Q: What does DD-PBE0 give for H interstitial in amorphous Ga-Zn-O (Ga:Zn = 5:1) (sample size 32 (sites that can act as electron traps), Fermi level at E_C) (remark: a learned potential made the glass)?
A: The sites stable in the -1 charge state, as a share of all sites is 100 %.